Calculated properties

Formula & System & Method & Remark & Result \\
\hline
gaseous PH3 & name: phosphine & binary-encounter-Bethe (BEB) theory on G0W0 levels//ωB97X-D3(BJ) & not checked against measurements & total electron-impact ionization cross section at 12 eV 0.243 Å²; total electron-impact ionization cross section at 15 eV 0.915 Å²; total electron-impact ionization cross section at 20 eV 2.26 Å²; total electron-impact ionization cross section at 30 eV 3.97 Å²; total electron-impact ionization cross section at 50 eV 5.01 Å²; total electron-impact ionization cross section at 70 eV 5.03 Å² \\
gaseous OsOCl4 & name: tetrachlorooxoosmium & binary-encounter-Bethe (BEB) theory on Hartree-Fock orbitals with an ωB97M-V threshold & not checked against measurements & total electron-impact ionization cross section at 12 eV 0.144 Å² \\
gaseous PtOBr2 & name: dibromooxoplatinum & binary-encounter-Bethe (BEB) theory on Hartree-Fock orbitals with an ωB97M-V threshold & not checked against measurements; its ionization threshold is unsure; a ground state's spin is unsure & total electron-impact ionization cross section at 12 eV 0.375 Å² \\
gaseous RhOCl & name: chlorooxorhodium & binary-encounter-Bethe (BEB) theory on G0W0 levels//ωB97X-D3(BJ) & not checked against measurements & total electron-impact ionization cross section at 12 eV 0.376 Å²; total electron-impact ionization cross section at 15 eV 1.68 Å²; total electron-impact ionization cross section at 20 eV 4.01 Å²; total electron-impact ionization cross section at 30 eV 7.11 Å²; total electron-impact ionization cross section at 50 eV 9.74 Å²; total electron-impact ionization cross section at 70 eV 10.4 Å² \\
gaseous GeCl3(OMe) & name: trichloro(methoxy)germane & binary-encounter-Bethe (BEB) theory on Hartree-Fock orbitals with an ωB97M-V threshold & not checked against measurements & total electron-impact ionization cross section at 12 eV 0.0816 Å² \\
gaseous SiEt4 & name: tetraethylsilane & binary-encounter-Bethe (BEB) theory on G0W0 levels//ωB97X-D3(BJ) & not checked against measurements & total electron-impact ionization cross section at 12 eV 0.787 Å²; total electron-impact ionization cross section at 15 eV 3.68 Å²; total electron-impact ionization cross section at 20 eV 10.4 Å²; total electron-impact ionization cross section at 30 eV 19.9 Å²; total electron-impact ionization cross section at 50 eV 27.1 Å²; total electron-impact ionization cross section at 70 eV 28.3 Å² \\
gaseous GaCl3(NH3) & name: amminetrichlorogallium & binary-encounter-Bethe (BEB) theory on G0W0 levels//ωB97X-D3(BJ) & not checked against measurements & total electron-impact ionization cross section at 12 eV 0.284 Å²; total electron-impact ionization cross section at 15 eV 2.55 Å²; total electron-impact ionization cross section at 20 eV 6.25 Å²; total electron-impact ionization cross section at 30 eV 11.2 Å²; total electron-impact ionization cross section at 50 eV 15.1 Å²; total electron-impact ionization cross section at 70 eV 15.9 Å² \\
gaseous NbF5(SMe2) & name: (dimethyl sulfide)pentafluoroniobium & binary-encounter-Bethe (BEB) theory on Hartree-Fock orbitals with an ωB97M-V threshold & not checked against measurements & total electron-impact ionization cross section at 12 eV 0.214 Å²; total electron-impact ionization cross section at 15 eV 0.720 Å²; total electron-impact ionization cross section at 20 eV 2.72 Å²; total electron-impact ionization cross section at 30 eV 7.81 Å²; total electron-impact ionization cross section at 50 eV 13.0 Å²; total electron-impact ionization cross section at 70 eV 15.0 Å² \\
gaseous Ta(tBu)F4 & name: (tert-butyl)tetrafluorotantalum & binary-encounter-Bethe (BEB) theory on G0W0 levels//ωB97X-D3(BJ) & not checked against measurements & total electron-impact ionization cross section at 12 eV 0.178 Å²; total electron-impact ionization cross section at 15 eV 1.03 Å²; total electron-impact ionization cross section at 20 eV 4.76 Å²; total electron-impact ionization cross section at 30 eV 11.1 Å²; total electron-impact ionization cross section at 50 eV 17.0 Å²; total electron-impact ionization cross section at 70 eV 19.0 Å² \\
gaseous TaCl4Br & name: bromotetrachlorotantalum & binary-encounter-Bethe (BEB) theory on G0W0 levels//ωB97X-D3(BJ) & not checked against measurements & total electron-impact ionization cross section at 12 eV 0.317 Å²; total electron-impact ionization cross section at 15 eV 3.14 Å²; total electron-impact ionization cross section at 20 eV 8.87 Å²; total electron-impact ionization cross section at 30 eV 16.0 Å²; total electron-impact ionization cross section at 50 eV 21.2 Å²; total electron-impact ionization cross section at 70 eV 21.9 Å² \\
gaseous Al(iPr)Cl2 & name: dichloro(isopropyl)aluminium & binary-encounter-Bethe (BEB) theory on G0W0 levels//ωB97X-D3(BJ) & not checked against measurements & total electron-impact ionization cross section at 12 eV 0.240 Å²; total electron-impact ionization cross section at 15 eV 2.31 Å²; total electron-impact ionization cross section at 20 eV 6.85 Å²; total electron-impact ionization cross section at 30 eV 13.0 Å²; total electron-impact ionization cross section at 50 eV 17.7 Å²; total electron-impact ionization cross section at 70 eV 18.4 Å² \\
gaseous PbH4 & name: lead tetrahydride & binary-encounter-Bethe (BEB) theory on G0W0 levels//ωB97X-D3(BJ) & not checked against measurements; too low, as an outer core shell is left out & total electron-impact ionization cross section at 12 eV 0.151 Å²; total electron-impact ionization cross section at 15 eV 1.42 Å²; total electron-impact ionization cross section at 20 eV 3.14 Å²; total electron-impact ionization cross section at 30 eV 5.15 Å²; total electron-impact ionization cross section at 50 eV 6.14 Å²; total electron-impact ionization cross section at 70 eV 6.01 Å² \\
gaseous SnOF2 & name: difluorooxotin & binary-encounter-Bethe (BEB) theory on G0W0 levels//ωB97X-D3(BJ) & not checked against measurements & total electron-impact ionization cross section at 12 eV 0.0615 Å²; total electron-impact ionization cross section at 15 eV 0.540 Å²; total electron-impact ionization cross section at 20 eV 1.87 Å²; total electron-impact ionization cross section at 30 eV 4.11 Å²; total electron-impact ionization cross section at 50 eV 6.31 Å²; total electron-impact ionization cross section at 70 eV 7.10 Å² \\
gaseous ZrCl3(NH2) & name: amidotrichlorozirconium & binary-encounter-Bethe (BEB) theory on G0W0 levels//ωB97X-D3(BJ) & not checked against measurements & total electron-impact ionization cross section at 12 eV 0.163 Å²; total electron-impact ionization cross section at 15 eV 2.52 Å²; total electron-impact ionization cross section at 20 eV 6.79 Å²; total electron-impact ionization cross section at 30 eV 12.2 Å²; total electron-impact ionization cross section at 50 eV 16.4 Å²; total electron-impact ionization cross section at 70 eV 17.2 Å² \\
gaseous GaCl3(NCMe) & name: (acetonitrile)trichlorogallium & binary-encounter-Bethe (BEB) theory on G0W0 levels//ωB97X-D3(BJ) & not checked against measurements & total electron-impact ionization cross section at 12 eV 0.515 Å²; total electron-impact ionization cross section at 15 eV 2.98 Å²; total electron-impact ionization cross section at 20 eV 7.34 Å²; total electron-impact ionization cross section at 30 eV 13.4 Å²; total electron-impact ionization cross section at 50 eV 18.2 Å²; total electron-impact ionization cross section at 70 eV 19.2 Å² \\
gaseous AlH3(CO) & name: carbonyltrihydridoaluminium & binary-encounter-Bethe (BEB) theory on G0W0 levels//ωB97X-D3(BJ) & not checked against measurements & total electron-impact ionization cross section at 12 eV 0.296 Å²; total electron-impact ionization cross section at 15 eV 1.36 Å²; total electron-impact ionization cross section at 20 eV 3.05 Å²; total electron-impact ionization cross section at 30 eV 5.42 Å²; total electron-impact ionization cross section at 50 eV 7.03 Å²; total electron-impact ionization cross section at 70 eV 7.23 Å² \\
gaseous SnH2Me2 & name: dihydridodimethyltin & binary-encounter-Bethe (BEB) theory on G0W0 levels//ωB97X-D3(BJ) & not checked against measurements & total electron-impact ionization cross section at 12 eV 0.473 Å²; total electron-impact ionization cross section at 15 eV 1.89 Å²; total electron-impact ionization cross section at 20 eV 4.88 Å²; total electron-impact ionization cross section at 30 eV 8.72 Å²; total electron-impact ionization cross section at 50 eV 11.3 Å²; total electron-impact ionization cross section at 70 eV 11.5 Å² \\
gaseous YCl2(OEt) & name: dichloro(ethoxo)yttrium & binary-encounter-Bethe (BEB) theory on G0W0 levels//ωB97X-D3(BJ) & not checked against measurements & total electron-impact ionization cross section at 12 eV 0.445 Å²; total electron-impact ionization cross section at 15 eV 3.02 Å²; total electron-impact ionization cross section at 20 eV 7.42 Å²; total electron-impact ionization cross section at 30 eV 13.3 Å²; total electron-impact ionization cross section at 50 eV 18.0 Å²; total electron-impact ionization cross section at 70 eV 18.9 Å² \\
gaseous C2F5CH=CH2 & name: 3,3,4,4,4-pentafluoro-1-butene & binary-encounter-Bethe (BEB) theory on G0W0 levels//ωB97X-D3(BJ) & not checked against measurements & total electron-impact ionization cross section at 12 eV 0.0536 Å²; total electron-impact ionization cross section at 15 eV 0.436 Å²; total electron-impact ionization cross section at 20 eV 2.14 Å²; total electron-impact ionization cross section at 30 eV 6.19 Å²; total electron-impact ionization cross section at 50 eV 10.7 Å²; total electron-impact ionization cross section at 70 eV 12.5 Å² \\
gaseous ZrF4(SMe2) & name: (dimethyl sulfide)tetrafluorozirconium & binary-encounter-Bethe (BEB) theory on G0W0 levels//ωB97X-D3(BJ) & not checked against measurements & total electron-impact ionization cross section at 12 eV 0.204 Å²; total electron-impact ionization cross section at 15 eV 0.950 Å²; total electron-impact ionization cross section at 20 eV 4.42 Å²; total electron-impact ionization cross section at 30 eV 10.1 Å²; total electron-impact ionization cross section at 50 eV 15.5 Å²; total electron-impact ionization cross section at 70 eV 17.3 Å² \\
gaseous BeI2 & name: beryllium diiodide & binary-encounter-Bethe (BEB) theory on G0W0 levels//ωB97X-D3(BJ) & not checked against measurements & total electron-impact ionization cross section at 12 eV 1.13 Å²; total electron-impact ionization cross section at 15 eV 3.79 Å²; total electron-impact ionization cross section at 20 eV 7.15 Å²; total electron-impact ionization cross section at 30 eV 10.8 Å²; total electron-impact ionization cross section at 50 eV 12.6 Å²; total electron-impact ionization cross section at 70 eV 12.3 Å² \\
gaseous In(OMe)3 & name: trimethoxoindium & binary-encounter-Bethe (BEB) theory on G0W0 levels//ωB97X-D3(BJ) & not checked against measurements & total electron-impact ionization cross section at 12 eV 0.701 Å²; total electron-impact ionization cross section at 15 eV 2.23 Å²; total electron-impact ionization cross section at 20 eV 6.02 Å²; total electron-impact ionization cross section at 30 eV 11.7 Å²; total electron-impact ionization cross section at 50 eV 17.2 Å²; total electron-impact ionization cross section at 70 eV 18.7 Å² \\
gaseous Si2Br6 & name: hexabromodisilane & binary-encounter-Bethe (BEB) theory on G0W0 levels//ωB97X-D3(BJ) & not checked against measurements & total electron-impact ionization cross section at 12 eV 1.18 Å²; total electron-impact ionization cross section at 15 eV 6.33 Å²; total electron-impact ionization cross section at 20 eV 14.5 Å²; total electron-impact ionization cross section at 30 eV 24.3 Å²; total electron-impact ionization cross section at 50 eV 30.6 Å²; total electron-impact ionization cross section at 70 eV 30.8 Å² \\
gaseous Ge(SiCl3)Cl3 & name: trichloro(trichlorosilyl)germane & binary-encounter-Bethe (BEB) theory on G0W0 levels//ωB97X-D3(BJ) & not checked against measurements & total electron-impact ionization cross section at 12 eV 0.135 Å²; total electron-impact ionization cross section at 15 eV 2.89 Å²; total electron-impact ionization cross section at 20 eV 9.27 Å²; total electron-impact ionization cross section at 30 eV 17.8 Å²; total electron-impact ionization cross section at 50 eV 24.4 Å²; total electron-impact ionization cross section at 70 eV 25.3 Å² \\
gaseous As(O)H & name: hydridooxoarsenic & binary-encounter-Bethe (BEB) theory on G0W0 levels//ωB97X-D3(BJ) & not checked against measurements & total electron-impact ionization cross section at 12 eV 0.203 Å²; total electron-impact ionization cross section at 15 eV 0.891 Å²; total electron-impact ionization cross section at 20 eV 2.16 Å²; total electron-impact ionization cross section at 30 eV 3.94 Å²; total electron-impact ionization cross section at 50 eV 5.38 Å²; total electron-impact ionization cross section at 70 eV 5.69 Å² \\